{"formula": "beta-SiC", "case": "Mg substituting for Si (MgSi), 3C polytype, charge -1, spin 1/2, about C3v symmetry", "xc": "PBEsol on HSE06 geometries", "net spin magnetization summed over all C sites [electrons]": 0.89, "net spin magnetization summed over all Mg sites [electrons]": 0.05, "net spin magnetization summed over all Si sites [electrons]": 0.07}
{"formula": "diamond (C)", "case": "substitutional Pt (PtC), charge +1, spin 1/2, about C3v symmetry", "xc": "r2SCAN on HSE06 geometries", "net spin magnetization summed over all C sites [electrons]": 0.78, "net spin magnetization summed over all Pt sites [electrons]": 0.23}